TaNbN2 [P-6m2], (11-20) surface, 4.4 Å film | DFT-LDA | E_vac − E_F: 3.8 eV
ordered PbS0.4Se0.6(110) [#12], 12.3-Å-thick slab | DFT (PBE) | E_surf: 0.3 J m⁻²
MgCuO2 [P21/m], N substituting for O (site 4 of 4), 6.25% N | DFT (PBEsol) (remark: doubtful: the moment doesn't fit the electron count, so bands are partly filled on this k-mesh) | calculated energy of the lowest unoccupied state relative to the highest occupied state: 0.000 eV
Pd3Fe(100) [#59], 6.7-Å-thick slab | DFT (PBE) | E_vac − E_F: 5.0 eV
ordered YSc1.5Al0.5N3 [#12] | r2SCAN meta-GGA | formation enthalpy: -1.8 eV atom⁻¹
Ga2Al2SiO8 [Cm] | r2SCAN meta-GGA | formation enthalpy: -2.7 eV atom⁻¹
NaC [I41/acd], (110) surface, 4.8 Å film | PBE+D4 (remark: doubtful: it includes the strain energy of another functional's geometry) | E_surf: 0.4 J m⁻²
Si4Ge3C [#215] | SevenNet-l3i5 (machine-learned potential) | Hill shear modulus: 37.17 GPa | E_VRH: 97.00 GPa | mixing enthalpy with respect to F-43m SiGe and F-43m SiC: 151.0 meV/atom | Poisson's ratio from the Hill-averaged bulk and shear moduli: 0.305 | empirical-model Hv: 5.613 GPa | polycrystalline longitudinal elastic wave velocity v_l: 5.908 km/s